With r2SCAN+rVV10, we obtain for a shorted capacitor of tetragonal (P4mm) BaTiO3 (001) between O-ended RuO2(110) electrodes (11 cation planes thick, ending in BaO, rutile RuO2 strained to fit the film, single domain, planes counted from the interface that the polarization points away from) (remark: not checked against measurements; an interface reacted) a layer-projected DOS at the Fermi energy, cation layer 7 of 1.5e-06 per eV per cation, a layer-projected DOS at the Fermi energy, cation layer 8 of 0.00014 per eV per cation, a layer-projected DOS at the Fermi energy, cation layer 9 of 0.00010 per eV per cation, a layer-projected DOS at the Fermi energy, cation layer 10 of 0.0030 per eV per cation and a layer-projected DOS at the Fermi energy, cation layer 11 of 0.014 per eV per cation.